Computed values

Fe5BGe2 [I4/mcm]
functional: DFT (r2SCAN)
net spin moment: 1.40 μ_B/atom

Sc₄As₃N [Pm3̄m, cubic]
functional: PET-OMat-S (machine-learned potential)
remark: without LO-TO splitting
highest-frequency Γ mode without LO–TO splitting: 303 cm-1

Al2Si4Se11 [P-1]
functional: rev-vdW-DF2
average volume per atom: 27.7 Å3/atom

Ca₂BiSbO₆ [C2/m, monoclinic]
functional: SevenNet-l3i5 (machine-learned potential)
ΔHf: -2.04 eV/atom

XeC₂O₄F₂ [C2/m, monoclinic], under 1 GPa
functional: RS-DDH
computed bandgap: 7.05 eV

Al₃GaPAs₃ [Cm, monoclinic]
functional: DFT (LDA)
computed lowest direct bandgap: 1.529 eV

MgZn₄SSe₄ [R3m, rhombohedral], (101̄0) in-plane biaxial strain of +1.5%, no out-of-plane cell relaxation
functional: DFT-PBEsol
electron effective mass: 0.11 m_e

Sr2SnF8 [C2/m]
functional: PET-MAD-S 1.6+D3(BJ) (machine-learned potential)
GH: 23.33 GPa
Young's modulus (Voigt–Reuss–Hill average): 62.12 GPa
VRH Poisson's ratio: 0.331
aggregate compressional wave velocity VP: 4.636 km s⁻¹
polycrystalline transverse sound velocity: 2.330 km s⁻¹
ΘD (elastic): 310.9 K

Cs₂AgBr₇ [I4/mmm, tetragonal]
functional: hybrid DFT (HSE06)
average volume per atom: 38.8 Å3/atom

HgF [I4/mmm], at 0.5 GPa
functional: RS-DDH
computed lowest direct bandgap: 4.030 eV

ordered Fe₃Si₀.₅Ge₀.₅ [P4/mmm, tetragonal], AFM, alternating (100) planes
functional: DFT-PBEsol
density of states within about 0.2 eV of the Fermi energy: 1.168 states/eV per atom
spin polarization near the Fermi level: -8.44 %
max. atomic spin moment ms: 2.737 μ_B
ΔE relative to the FM-initialized calculation: 104.7 meV per Fe atom

ordered Sr₀.₂₅Ca₀.₇₅Ag [P3m1, trigonal]
functional: HISS
density of states within about 0.2 eV of the Fermi energy: 0.473 states/eV per atom

CdAl₂SiO₆ [R3, rhombohedral]
functional: MACE-MPA-0 (machine-learned potential)
GH: 88.32 GPa
Young's modulus (Voigt–Reuss–Hill average): 229.6 GPa
c11: 342.5 GPa
c12: 165.0 GPa
c13: 85.76 GPa
c33: 367.1 GPa

K2Sn2O5 [C2/m]
functional: TPSS
remark: doubtful
reciprocal of the direction-averaged inverse hole effective mass: 4.919 m_e

Au₂AgSn [P4/mmm, tetragonal]
functional: MACE-MPA-0 (machine-learned potential)
ΔHf: -0.07 eV/atom

In₂ZrBr₆ [R3̄, rhombohedral]
functional: hybrid DFT (HSE06)
computed lowest direct bandgap: 3.051 eV